formula & symmetry & system & theory & ΔE_sub [eV] \\
\hline
TiTaMoRu & F-43m & W substituting for Mo, 1 in 8 & DFT-r2SCAN & 0.42 \\
HfV2O7 & Pa-3, #205 & Zr-for-vanadium substitution, 1 in 8 & DFT-r2SCAN & 0.99 \\